CaYAu2 [P4/mmm], 197Au Mössbauer spectrum by r²SCAN → quadrupole splitting (Au) -0.22 mm/s, field gradient Vzz (Au) -2.04 ×10²¹ V/m², field gradient's asymmetry (Au) 0.00